Calculated properties

According to r2SCAN, CaZnO$_2$ in P3m1 (biaxially strained by -3% in the (11$\bar{2}$0) plane) has a calculated minimum direct band gap of 2.114 eV.